First-principles data

compound, space group, theory, formation enthalpy [eV per atom]
RaWN₃, C2/m, r2SCAN, -0.71
Sr₃Ag₇In₂, R-3m, r2SCAN, -0.24
C₂₀H₁₀F₈N₂, P2₁, r²SCAN+rVV10, -0.40
MnGe₂O₆, C2/c, r²SCAN+U, -1.77
La₃Pt₄, R-3, r2SCAN, -1.23
Ca₃IrC₄, C2/m, r2SCAN, -0.29
PrNb₃O₉, P2₁/c, r2SCAN, -3.12
NdVGe₃, P6₃/mmc, r2SCAN, -0.57
HfZrTiNi3PdAs4, Pm, r2SCAN, -0.81
TaPd6Ga, P4/mmm, r2SCAN, -0.52
Tl₂Hf(BO₃)₂, R-3m, r²SCAN+rVV10, -2.50
BaInF₅, P2₁/c, r2SCAN, -3.43
Ra₃Y₄O₉, R32, r2SCAN, -3.40
CuAg4S2, R-3m, r2SCAN, -0.04
Fe4Rh5Au, P4/mmm, r2SCAN, -0.19
MoCrAs₂, Pmc2₁, r2SCAN, -0.27